formula	system	functional	remark	s-channel spin population in the atom's projector augmented-wave sphere [electrons]	spin-up minus spin-down p occupancy of the atom's PAW sphere [electrons]
low-density amorphous InGaZnO4 (4.75 g/cm³)	O atom (neighbours In at 2.14 Å (which has 5 O), Zn at 2.16 Å (4 O), In at 2.23 Å (5 O), In at 2.28 Å (5 O); 2.33 Å from the defect) at interstitial H (charge 0; as H on metal; nearest metals Zn at 1.7 Å, In at 2.6 Å, In at 2.8 Å, In at 3.0 Å and Ga at 3.2 Å)	r²SCAN	a learned potential made the glass; the structure isn't a minimum in HSE06; this form is never the stable one in HSE06	0.004	0.076